With GGA-PBEsol, we obtain for YFeNiPt3 (#187) (remark: doubtful: the cell and its end members may not have kept one structure) a ΔH_mix relative to YFeNi4 (P-6m2) and YFePt4 (P-6m2) of -73.42 meV atom⁻¹.
Calculations on YFeNi2Pt2 (Amm2) with SevenNet-0 (machine-learned potential) (remark: doubtful: the cell and its end members may not have kept one structure) yield a ΔH_mix relative to YFeNi4 (P-6m2) and YFePt4 (P-6m2) of -65.57 meV atom⁻¹.
With r2SCAN meta-GGA, we obtain for YFeNi3Pt (#187) (remark: doubtful: it includes the strain energy of another functional's geometry) a ΔH_mix relative to YFeNi4 (P-6m2) and YFePt4 (P-6m2) of -35.60 meV atom⁻¹.